First-principles data

crystal, system, theory, remark, stable charge with the Fermi level at the VBM of orthorhombic Hf0.5Zr0.5O2 [e], stable charge with the Fermi level at the CBM of orthorhombic Hf0.5Zr0.5O2 [e]
O vacancy near the interface of orthorhombic Hf₀.₅Zr₀.₅O₂(100) on amorphous Al₂O₃, "1.9 Å into the amorphous Al2O3 from interface 2, at a site bonded to 3 Al", HISS, one site in one model; shallow levels aren't counted; a lower structure may be missing, 2, 0.00